formula, space group, theory, result
rhombohedral CeLa₃O₆, R-3, r²SCAN+U, "m*_DOS (electrons) 0.44 m_0; electron effective density of states (Nc) at 300 K 7.4e+18 cm⁻³; gap to the next-higher conduction band in the same spin channel 0.59 eV; exchange splitting between the conduction band minima of the two spin channels 0.04 eV; m*_DOS,h 19 m_0; effective density of states in the valence band at 300 K 2e+21 cm⁻³"
orthorhombic Al₂CaSiN₄, Pmn2₁, DFT-r2SCAN, "m*_DOS (electrons) 0.43 m_0; electron effective density of states (Nc) at 300 K 7e+18 cm⁻³; ΔE to next CB 0.95 eV; effective hole mass 5.2 m_0; m*_DOS,h 7.4 m_0; effective density of states in the valence band at 300 K 5.1e+20 cm⁻³"
rhombohedral CuK₃S₂, R-3c, r²SCAN+rVV10, "m*_DOS (electrons) 0.47 m_0; electron effective density of states (Nc) at 300 K 8.1e+18 cm⁻³; ΔE to next CB 0.87 eV; effective hole mass 13 m_0; m*_DOS,h 20 m_0; effective density of states in the valence band at 300 K 2.2e+21 cm⁻³"
tetragonal TiBa₂O₄, I4/mmm, DFT-r2SCAN, "m*_DOS (electrons) 2.0 m_0; electron effective density of states (Nc) at 300 K 7.3e+19 cm⁻³; ΔE to next CB 0.83 eV; effective hole mass 1.5 m_0; m*_DOS,h 3.7 m_0; effective density of states in the valence band at 300 K 1.8e+20 cm⁻³"
wolframite TaInO₄, -, DFT-r2SCAN, "m*_DOS (electrons) 2.0 m_0; electron effective density of states (Nc) at 300 K 6.9e+19 cm⁻³; ΔE to next CB 0.12 eV; effective hole mass 2.9 m_0; m*_DOS,h 4.3 m_0; effective density of states in the valence band at 300 K 2.2e+20 cm⁻³"
hexagonal PrCoC₆N₆, P6₃/mmc, DFT-r2SCAN, "m*_DOS (electrons) 1.6 m_0; electron effective density of states (Nc) at 300 K 4.9e+19 cm⁻³; ΔE to next CB 0.07 eV; effective hole mass 5.5 m_0; m*_DOS,h 10 m_0; effective density of states in the valence band at 300 K 8.4e+20 cm⁻³"
rhombohedral Ho₃NdLi₄Se₈, R-3m, DFT-r2SCAN, "m*_DOS (electrons) 0.92 m_0; electron effective density of states (Nc) at 300 K 2.2e+19 cm⁻³; ΔE to next CB 0.00 eV; effective hole mass 0.77 m_0; m*_DOS,h 2.1 m_0; effective density of states in the valence band at 300 K 7.6e+19 cm⁻³"
Y2Br3, C2/m, r²SCAN+rVV10, "m*_DOS (electrons) 4.1 m_0; electron effective density of states (Nc) at 300 K 2.1e+20 cm⁻³; ΔE to next CB 0.01 eV; effective hole mass 5.6 m_0; m*_DOS,h 8.8 m_0; effective density of states in the valence band at 300 K 6.5e+20 cm⁻³"